DFT-HSE06 gives Rh_i^0 in SrRh2P2 (P3_221, no. 154) (30-atom supercell, referenced to the pure elements) (remark: doubtful: it includes the strain energy of another functional's geometry) an E_f of 0.93 eV.

DFT (LDA) predicts that an Ir2CuZn(110) slab (P4mm, no. 99) (d_slab = 5.7 Å) (remark: doubtful: it includes the strain energy of another functional's geometry) has a surface energy σ of 3.18 J/m².

DFT-PBEsol gives MoRu2 (P3m1, no. 156) a unit-cell parameter a of 2.728 angstrom and a lattice constant c of 26.05 angstrom.

DFT-HSE06 predicts that a Ga3AlBAs5(010) slab (Cm, no. 8) (d_slab = 5.8 Å) has a calculated E_g (direct) of 0.984 eV.

r2SCAN+rVV10 predicts that V substituting for Nb in NbRu2Al (Fm-3m) (1 in 8) has an electronic density of states near the Fermi level (within about 0.4 eV) of 0.088 states/eV per atom.

HSE12+SOC gives a TaVW4(110) slab (P4/mmm, no. 123) (d_slab = 4.4 Å) a calculated E_gap of 0.00 eV.

MACE-MPA-0 (machine-learned potential) predicts that B3AlNAs3 (Amm2, no. 38) has a shear modulus (VRH average) of 59.97 GPa, an E_Hill of 157.0 GPa, a max. Γ phonon freq. (computed cell) of 550.0 1/cm, a ν_VRH of 0.309, a polycrystalline P-wave velocity of 6.861 km s⁻¹ and a speed of sound (shear waves, polycrystal) of 3.605 km s⁻¹.

DFT-r2SCAN gives Cs2Zn3Cd5P2As4 (Fmm2, no. 42) a ρ_calc of 5.585 g/cm^3, a mean NN distance of 2.749 angstrom, a unit-cell parameter a of 8.679 angstrom, a b of 8.812 angstrom, a lattice constant c of 21.55 angstrom and an avg. distance from Zn to its 4 NNs of 2.654 angstrom.

DFT-PBEsol predicts that Lu_Y in YScO4 (Cm, no. 8) (1 out of 4) has a unit-cell parameter a of 6.658 angstrom, a b of 3.524 angstrom, a lattice constant c of 5.880 angstrom, a mean dopant–neighbour distance over the 7 closest atoms of 2.250 angstrom and a relative change in mean atomic volume of -0.763 %.

DFT-PBEsol predicts that V substituting for Ta (13-fold site) in a sheet of Ta2S (25% V) (remark: doubtful) has a work function φ of 4.46 eV.

HISS gives a Ta5Pd(110) slab (P4/mmm, no. 123) (d_slab = 7.0 Å) a work function φ of 4.68 eV.

DFT-r2SCAN predicts that Ga7P3As3Sb (R3m, no. 160) has a unit-cell parameter a of 3.987 angstrom and a lattice constant c of 68.50 angstrom.